crystal, space group, system, method, remark, E_surf [J/m2]
La2Ag2SiSn, P3m1, "(11-20) face, 4.6 Å thin film", DFT-r2SCAN, doubtful: it includes the strain energy of another functional's geometry, 1.04
AgInSn3, C2/m, "(001) face, 5.8 Å thin film", SevenNet-0 (machine-learned potential), -, 0.32
Ga5N2P2As, Imm2, "(100) face, 7.3 Å thin film", PET-MAD-S 1.6+D3(BJ) (machine-learned potential), -, 1.02
RuWO5, Pmma, "(100) face, 9.6 Å thin film", DFT-HSE06, doubtful: it includes the strain energy of another functional's geometry, 0.95